The C_Si–Si_C pair in 4H-carborundum (space group P6_3mc, #186) (4H polytype, charge +1, spin 1/2, on the hexagonal site of C and the quasi-cubic site of Si, about Cs symmetry, nucleus: Si with 1 C at 1.84 Å and 3 Si at 2.21 to 2.27 Å, part of the defect and with the most spin) was studied in DD-PBE0 on HSE06 geometries, where its spin density integrated over the atom's Voronoi cell equals 0.257 electrons.